Within r2SCAN meta-GGA, a Zn atom (with a share of the trapped electrons; neighbours O at 1.95 and 1.97 Å; H at 1.61 Å; nearest metal In at 2.63 Å; 1.61 Å from the defect) at an O vacancy holding one H (charge -1; as H on metal; the missing O was bonded to 2 In and 2 Zn; nearest metals Zn at 1.8 Å, Zn at 2.0 Å, In at 2.1 Å, In at 2.6 Å and Zn at 3.8 Å) in non-crystalline InGaZnO4 (remark: not checked against measurements; a learned potential made the glass; it may ionize in a larger cell; metals trap two of the electrons, and in HSE06 such forms are almost never as stable as charge +1; without the cell's charged background, about 0.2 eV higher per unit of positive charge; with the core hole its sign may differ) is found to have an initial-state zinc 1s core-electron binding energy minus its mean value in the film without defects of 0.88 eV and an initial-state zinc 1s core-electron binding energy minus that of the same atom without the defect of 0.95 eV.
a single Mg adatom on bare C54-TiSi2(001) (adsorbed without reacting with the surface) was studied in RPBE (remark: the same calculation in r2SCAN+rVV10 missed its lab check; rests on an intact structure that is metastable against reacting with the surface; the thin slab distorts; the surface is metastable, as it has a lower form), where its adatom binding energy E_b, free-atom reference (positive = bound) equals 0.70 eV.